BBaNdO<sub>4</sub> in R32, rhombohedral by DFT (r2SCAN) (remark: without LO-TO splitting) => highest Γ-point phonon frequency 1327 1/cm
NiP<sub>4</sub>Si<sub>3</sub> in I-42m, tetragonal by a learned potential, Reuss's bound at 300 K, on a structure that the potential relaxed and DFT didn't => Reuss bulk modulus at 300 K from a machine-learning interatomic potential 117.4 GPa
TiRhH in P4/mmm by DFT (r2SCAN) => ΔE<sub>f</sub> -0.6 eV atom⁻¹
γ-Ag<sub>10</sub>Br<sub>3</sub>Te<sub>4</sub> by DFT (r2SCAN) (remark: without LO-TO splitting) => highest Γ-point phonon frequency 178 1/cm
KInF3 in P-1 by hybrid DFT (HSE06) => computed minimum direct band gap 4.73 eV
Ba<sub>2</sub>F<sub>4</sub>O<sub>3</sub>W in Cc, monoclinic, gap: G0W0 by the Bethe-Salpeter equation (on r²SCAN's bands, from G0W0's gap) => computed first bright exciton energy (based on the G0W0 gap) 5.06 eV
BiRhY in F-43m, cubic by DFT (r2SCAN) => net magnetic moment μ 0.0 μB/atom
Li3Ge2Cl7 in P-1 by r²SCAN, of the electrons alone, at long wavelengths => birefringence δ 0.187, index of refraction (n) 1.915
Li3TmCuO4 in P-1 by DFT-PBEsol => ΔE<sub>f</sub> -2.0 eV atom⁻¹
Ge<sub>2</sub>Li<sub>2</sub>Sr in I4/mmm, tetragonal by DFT (r2SCAN) => logarithmic average phonon frequency ω<sub>log</sub> in r2SCAN 15.1 meV, λ⟨ω²⟩ (r2SCAN) 135 meV²
LiHCl2 in R-3m by vdW-DF-cx => mass per unit volume 1.81 g/cm³, energy above the convex hull of competing phases 40 meV/atom
HgNbS<sub>2</sub> in P-6m2, hexagonal by r²SCAN+rVV10 => ΔE<sub>f</sub> -0.9 eV atom⁻¹
SrPdP in P63/mmc by DFT (r2SCAN) => mass per unit volume 5.65 g/cm³, energy above the convex hull of competing phases -50 meV/atom, cohesive energy 4.21 eV atom⁻¹, density of states at the Fermi level 0.46 per eV per atom
O<sub>2</sub>PbRb<sub>2</sub> in P-1, triclinic by r²SCAN+rVV10 => computed band gap E<sub>g</sub> 2.1 eV
CdZnGeSe4 in I-4 by DD-RSH-CAM with spin-orbit coupling => computed band gap E<sub>g</sub> 2.1 eV
Br<sub>3</sub>Cl<sub>2</sub>Na<sub>3</sub>O<sub>4</sub> in C2/m, monoclinic by DFT (r2SCAN) => volume 21 Å3/atom
HgV2O6 in C2/m by DFT (r2SCAN) => static k value 13
rhombohedral I<sub>3</sub>Sb in R-3, rhombohedral by hybrid DFT (HSE06) => computed minimum direct band gap 2.62 eV, computed band gap in the presence of spin-orbit coupling 2.18 eV [experimental value: band gap = 2.3 eV]
MgPSY in P3m1, trigonal, temperature: 300 by Boltzmann equation in PET-MAD, on a structure that the potential relaxed and DFT didn't => κ<sub>C</sub>/(κ<sub>P</sub> + κ<sub>C</sub>) at 300 K (phonon BTE, ML potential) 1 %, τ<sub>4ph</sub>⁻¹/τ<sub>tot</sub>⁻¹ for heat-carrying phonons at T = 300 K (machine-learned potential, Boltzmann equation) 4 %, Λ<sub>50</sub> at 300 K (phonon BTE, MLIP) 63.0 nm
Ga<sub>2</sub>Se<sub>5</sub> in P2<sub>1</sub>, monoclinic by r²SCAN+D4 => energy above the convex hull of competing phases 38 meV/atom
BaMg3Ge2 in P4/nmm by DFT (r2SCAN) => net magnetic moment μ 0.0 μB/atom
ClGeSb in Pnnm, orthorhombic by r²SCAN+D4 => net magnetic moment μ 0.0 μB/atom
Al<sub>3</sub>Cu<sub>3</sub>Ge<sub>8</sub>Se<sub>14</sub> in C2, monoclinic by DFT (r2SCAN) => net magnetic moment μ 0.0 μB/atom
K5Na2Se in P-3m1 by DFT (r2SCAN) => volume 57 Å3/atom
AlSb by r²SCAN+rVV10 => computed minimum direct band gap 2.09 eV [experimental value: smallest direct gap = 2.3 eV (zincblende, 0 K, at zone centre)]
ClS<sub>4</sub> in Imm2, orthorhombic by r²SCAN+rVV10 => volume 26 Å3/atom
SbZr<sub>3</sub> in I-42m, tetragonal by r²SCAN+rVV10 => mass per unit volume 7.17 g/cm³, energy above the convex hull of competing phases 25 meV/atom, cohesive energy 5.75 eV atom⁻¹, density of states at the Fermi level 0.77 per eV per atom
BaPPt in P2<sub>1</sub>3, cubic by DFT (r2SCAN) => volume 24 Å3/atom
In<sub>2</sub>Ni<sub>2</sub>Tl in P-3m1, trigonal by DFT (r2SCAN) => net magnetic moment μ 0.0 μB/atom
LuOI in P4/nmm by optB86b-vdW => mass per unit volume 7.77 g/cm³, energy above the convex hull of competing phases -87 meV/atom
monoclinic Cu<sub>2</sub>S<sub>3</sub>Si by r²SCAN+rVV10 => pressure coefficient of the mean refractive index 0.76 10⁻³ per GPa, maximum stress-optic coefficient 35.66 per TPa, maximum M<sub>2</sub> (longitudinal acoustic mode) 32.7 10⁻¹⁵ s³/kg, largest Brillouin scattering figure of merit n⁷p²/ρv 549 10⁻⁹ m² s/kg
Cs2CaF4 in I4/mmm by r²SCAN, of the electrons alone, at long wavelengths => birefringence δ 0.006, index of refraction (n) 1.504